transition-state theory on r2SCAN+rVV10 predicts that the reaction MoCl5 → MoCl4* + Cl* at a full inhibitor layer of diethyl sulfide (bound by Et2S → C2H5S* + C2H5*; 2.7 per nm²), less one molecule per cell, on bare W(110) (1.48 nm² cell, gas at 10 Pa) (remark: not checked against measurements; no saddle was found; the inhibitors move aside, over an unknown barrier; the products lie above the transition state; with estimated vibrations) has a log10 of the forward rate per site in s⁻¹, ignoring the reverse reaction (400 °C) of 4.1.
transition-state theory on optB88-vdW//r2SCAN+rVV10 gives the reaction O-H* + IiPr → O* and (IiPr·H)* (IiPr = 1,3-diisopropylimidazol-2-ylidene) on SiOCH model surface of methylated a-SiO$_2$ (2.8 Si-CH$_3$/nm², 1.4 OH/nm²) (1.45 nm² periodic slab, gas held at 10 Pa) (remark: r2SCAN+rVV10 missed its lab check on sticking probabilities; no saddle was found; one patch of a glass that a learned potential made; the slab may have a lower form) a log10 of the forward rate per site in s⁻¹, ignoring the reverse reaction (250 °C) of 4.3.
transition-state theory on optB88-vdW//r2SCAN+rVV10 gives the reaction BuPO3H2 → PC4H10O3* + H* (BuPO3H2 = butylphosphonic acid) on a-Ta$_2$O$_5$ (4.7 OH/nm²) (1.27 nm² periodic slab, gas held at 10 Pa) (remark: r2SCAN+rVV10 missed its lab check on sticking probabilities; a higher saddle may lie on the way; no saddle was found; one patch of a glass that a learned potential made; the slab has a lower form) a log10 of the forward rate per site in s⁻¹, ignoring the reverse reaction (250 °C) of 4.3.
transition-state theory on HSE06-D3(BJ)//r2SCAN+rVV10 gives the reaction aniline → C6H7N(H)* (in which the surface's O-H bond parts, with what it took from the surface in brackets) on a-MoO$_3$ with 4.1 OH/nm² (Mo native oxide model) (1.46 nm² periodic slab, gas held at 10 Pa) (remark: r2SCAN+rVV10 missed its lab check on sticking probabilities; an electron probably moves on adsorption; no saddle was found; one patch of a glass that a learned potential made; the adsorbed molecule is an ion) a log10 of the forward rate per site in s⁻¹, ignoring the reverse reaction (250 °C) of 4.4.